DFT results

Formula & Case & Method & Remark & Reactant complex energy with respect to the isolated molecule and the empty glass [eV] \\
\hline
SiO$_2$ (amorphous, ordinary density, from bond switching) & reaction Si-O + H2O → Si-OH + H-O of one molecule with one Si-O bond, one representative site, d(Si–O) = 1.62 Å, ∠Si–O–Si = 157°, attacked Si bound to 4 O, leaving O to 2 Si & rev-vdW-DF2 on r²SCAN+rVV10 geometries & not checked against measurements; the glass is a bond-switching model & -0.28 \\
silicon-rich hydrogenated amorphous silicon nitride (SiN:H) with 13% H (modelled as Si52N56H16) & reaction Si-N + HF → Si-F + H-N of one molecule with one Si-N bond, at one 1.71 Å bond picked as typical, with the attacked Si bonded to 1 H and 3 N, and the leaving N to 3 Si at angles of 115° and 118° to the bond & r²SCAN+rVV10 & not checked against measurements; the glass is a bond-switching model & -0.11 \\